Computed values

r2SCAN+rVV10 run on ordered Ga₀.₅Al₀.₅Sb [P4̄m2], point defect Mn_Al, atomically ordered alloy finished: nearest-neighbor Mn-Sb distance (charge state 0) = 2.65 angstrom, distance of the Mn atom from the lattice site, charge 0 = 0.01 angstrom, nearest-neighbor Mn-Sb distance (charge state -1) = 2.67 angstrom, distance of the Mn atom from the lattice site, charge -1 = 0.01 angstrom
rev-vdW-DF2 run on SiCl₂/HfSi(210) (Si termination, lattice parameters b < c < a) finished: d(Cl_ads–Hf_surf), shortest = 2.67 angstrom, d(Si_ads–Hf_surf), shortest = 2.56 angstrom, d_min(Si_ads-Si_surf) = 2.91 angstrom, longest intra-adsorbate Cl-Si bond length = 2.27 angstrom
r2SCAN+rVV10 run on α-cristobalite SiO2(101) with 4.9 F per nm², ligand transfer F* + CH3COOH → CH3COO* + HF, which hands CH3COO to a top Si atom (originally bonded to 3 O and 1 F), 1.63 nm² cell finished: q_Bader(Si, reacting atom) at the TS = 3.36 e, q_Bader(F, reacting atom) at the TS = -0.79 e, q_Bader(H, reacting atom) at the TS = 0.71 e
r2SCAN with HSE06 band edges run on Al8SbAs7 [F-43m], Te on Sb's site, an ordered alloy, in the growth that favours it most, with chemical potentials relative to the elements of -0.92 eV for Te and -0.52 eV for Sb (remark: not checked against measurements) finished: energy of formation for net charge +1 with the electron chemical potential at the VBM = -1.02 eV, energy of formation for net charge -1 with the electron chemical potential at the VBM = 2.76 eV, ΔHf (EF = E_VBM + Eg/2) = -0.19 eV
r2SCAN on HSE06 geometries run on β-gallium sesquioxide [C2/m], point defect Re_Ga, charge +2, spin 1, on the Ga site with 6 O at a mean 2.00 Å, about C1 symmetry, nucleus: Ga with 4 O at 1.81 to 1.90 Å, 3.42 Å from the atom with the most spin (remark: the isotropic part lacks core polarization; in a test radical the isotropic part was over 25% off the all-electron value) finished: ⁶⁹Ga isotropic hyperfine coupling = 22.8 MHz, dipolar hyperfine coupling T(⁶⁹Ga) (A∥ = A_iso + 2T) = 1.78 MHz
rev-vdW-DF2 run on W on Mo's site in free-standing monolayer MoS2 (2H) under 4% biaxial tension (remark: not checked against measurements) finished: neutral formation energy from bcc W and bcc Mo = 0.16 eV
LC-ωPBE-D3(BJ)/SMD//B3LYP-D4 run on oxidative attack of H₂O₂ together with NH₃ on the Si–Si bond of the silicon model cluster SiHF₂-SiH₃ in water, microsolvated by 3 additional waters, 1 M etchant with its components preassociated, oxidation via a stepwise route (remark: this method missed its lab check) finished: Gibbs energy of activation at 25 °C taken as the largest increase from the reactants or any preceding minimum = 49.0 kJ/mol, log10 of the Eyring rate constant per bond (s⁻¹) at 25 °C and 1 M preassociated etchant = 4.2
ωB97M-V/SMD//B3LYP-D4 with no outer waters run on exchange equilibrium [Ge(OH)₆]^2- + C₆H₆O <=> [Ge(C₆H₅O)(OH)₅]^2- + H₂O in aqueous medium, ligand, in any protonation state: phenolate (remark: not checked against measurements, and ωB97M-V/SMD's mean absolute error on binding constants is 9.3 log units) finished: decimal logarithm of the equilibrium constant K at 25 °C = 0.6, ΔG°_rxn(25 °C) = -3.5 kJ/mol
rev-vdW-DF2 run on step c-[CH₂CH₂CH₂CHCHCH](ad) → chd(ad) + H(ad) on the (100) facet of Rh, chd: 1,3-cyclohexadiene (remark: this method missed its lab check) finished: activation energy from the adsorbed reactant = 0.30 eV
HSE06 run on zinc-blende CdTe [F-43m], Sb on Cd's site (remark: spin-orbit coupling matters here, and is left out) finished: (+1/0) level relative to the valence band maximum = 1.36 eV, (+1/0) level's depth below the conduction band minimum = 0.21 eV
ωB97M-V/C-PCM//B3LYP-D4 run on Si–O bond cleavage in Si(OH)₂F-OSiH₃ (a cluster model of SiO₂) by HF in aqueous solution, extra explicit waters: 4, etchant: 1 M, mechanism: associative (remark: this method missed its lab check; the change with temperature is unreliable) finished: log10 of the pseudo-first-order Eyring rate constant per bond in s⁻¹ at 80 °C and 1 mol/L etchant = 3.9
r2SCAN ΔSCF on HSE06 geometries run on SiO₂/Si₃N₄, N atom (bonded to 3 Si at 1.68 to 1.75 Å; 2.7 Å from the defect's centre; 1.4 Å into the amorphous Si3N4 from the interface) at an N dangling bond (backed by two Si) with Se in place of the N (charge -2; 3.7 Å into the amorphous Si3N4 from the interface) in a stack (remark: atoms' shifts narrowly missed their lab check; one small model of the interface; atoms move off their sites) finished: ΔBE (N 1s, same atom, with defect minus without) = -2.82 eV
LDA on r2SCAN+rVV10 geometries run on freestanding (011)-oriented Hf₀.₅Zr₀.₅O₂ thin film 6 cation layers thick, cut from the ferroelectric orthorhombic Pca2_1 phase, adsorbed OH⁻/H⁺ pairs at 1 per 37 Å² (anion on the positive face, cation on the negative), alternately stacked Hf and Zr planes, polar direction parallel to c (remark: not checked against measurements; the bare film is only metastable) finished: ΔE_rxn per pair of charges added to the faces (clean-slab reference, H₂O consumed, exothermic if negative) = -3.408 eV
DD-r2SCAN run on HfSiO₄ (hafnium(IV) silicate) [I4₁/amd], vanadium at the Hf position, N↑ − N↓ equivalent to 1 μB at q = 0 and 2 μB at q = -1 (remark: such values missed their lab check) finished: vertical emission energy for radiative electron capture at charge state 0 = 4.42 eV, vertical defect-to-conduction-band transition energy, initial charge -1 = 6.95 eV, vertical optical emission energy, defect to valence band, charge -1 before capture = 1.64 eV, vertical optical ionization energy, hole to the valence band, initial charge state 0 = 4.16 eV
r2SCAN run on amorphous In-Ga-Zn-O (In:Ga:Zn = 1:4:1), Ga atom (bonded to 4 O; 3.86 Å from the defect) at interstitial H (charge -1; as a hydroxyl; nearest metals Ga at 2.5 Å, In at 2.7 Å, In at 2.8 Å, In at 3.2 Å and Ga at 3.2 Å) (remark: not checked against measurements; a learned potential made the glass; metals trap two of the electrons, and in HSE06 such forms are almost never as stable as charge +1; without the cell's charged background, about 0.2 eV higher per unit of positive charge; with the core hole its sign may differ) finished: Ga 1s binding energy shift without final-state effects, relative to the Ga average in the defect-free film = -0.37 eV, Ga 1s binding energy shift in the initial-state approximation, relative to the same atom without the defect = -0.11 eV
B3LYP-D4/C-PCM run on transition state in the aqueous oxidation of the Si-Si bond of SiH3-SiH3 (a cluster model of silicon) by Cl2, 3 further explicit waters, etchant at 1 mol/L, one-step oxidation; at this point: Si-O forms, Si-Cl forms, Si-Si breaks, Cl-Cl breaks and 2 H transfers finished: length of the Si–Si bond to the leaving group = 2.491 angstrom, absolute value of the imaginary frequency = 227 cm-1, length of the partially formed Si-O bond = 2.556 angstrom, ∠(forming bond, bond to LG) = 165 deg